{"formula": "Na3Ag2SbO6", "sg": "C2/m, no. 12", "xc": "r2SCAN shifted to the HSE06 gap", "refractive index at 589 nm": 4.35}
{"formula": "Na3Tl3OsO8", "sg": "C2/m, no. 12", "xc": "r2SCAN shifted to the HSE06 gap", "refractive index at 589 nm": 1.90}
{"formula": "K4Os2OCl10", "sg": "I4/mmm, no. 139", "xc": "r2SCAN+rVV10 shifted to the HSE06 gap", "refractive index at 589 nm": 3.59}
{"formula": "Ag2RhV2Se6", "sg": "P-1, no. 2", "xc": "r2SCAN shifted to the HSE06 gap", "refractive index at 589 nm (nearly perpendicular to the ab plane)": 3.29, "refractive index at 589 nm (at 20° from b)": 3.83, "refractive index at 589 nm (at 47° from a)": 4.23}
{"formula": "CoSCl", "sg": "Pmmn, no. 59", "xc": "r2SCAN+rVV10 shifted to the HSE06 gap", "refractive index at 589 nm": 3.12}
{"formula": "V3O(PO4)3", "sg": "P21/m, no. 11", "xc": "r2SCAN+U shifted to the HSE06 gap", "refractive index at 589 nm": 1.85}
{"formula": "Ca2TiWO6", "sg": "P-1, no. 2", "xc": "r2SCAN+U shifted to the HSE06 gap", "refractive index at 589 nm": 1.07}
{"formula": "KScPuCl6", "sg": "P-31c, no. 163", "xc": "r2SCAN+rVV10 shifted to the HSE06 gap", "refractive index at 589 nm": 0.64}
{"formula": "C9H3BCl4F2N2", "sg": "P-1, no. 2", "xc": "r2SCAN+rVV10 shifted to the HSE06 gap", "refractive index at 589 nm": 2.76}
{"formula": "Rb2PtC2", "sg": "P-3m1, no. 164", "xc": "r2SCAN shifted to the HSE06 gap", "refractive index at 589 nm": 3.04}
{"formula": "CeAcPa2O8", "sg": "I-4m2, no. 119", "xc": "r2SCAN shifted to the HSE06 gap", "refractive index at 589 nm (across c)": 1.91, "refractive index at 589 nm (along c)": 1.51}
{"formula": "Cs3Ca(AsO4)2", "sg": "C2/m", "xc": "r2SCAN shifted to the HSE06 gap", "refractive index at 589 nm": 1.30}
{"formula": "La2PuN4", "sg": "Pbam", "xc": "r2SCAN shifted to the HSE06 gap", "refractive index at 589 nm": 2.52}
{"formula": "C36H26S4", "sg": "P-1, no. 2", "xc": "r2SCAN+rVV10 shifted to the HSE06 gap", "refractive index at 589 nm": 3.12}
{"formula": "Rb2PdI2Cl4", "sg": "I4/mmm, no. 139", "xc": "r2SCAN+rVV10 shifted to the HSE06 gap", "refractive index at 589 nm": 2.23}
{"formula": "CsVS3", "sg": "P-1, no. 2", "xc": "r2SCAN+rVV10 shifted to the HSE06 gap", "refractive index at 589 nm (at 43° from a)": 2.34, "refractive index at 589 nm (at 47° from a)": 2.67, "refractive index at 589 nm (at 22° from b)": 2.97}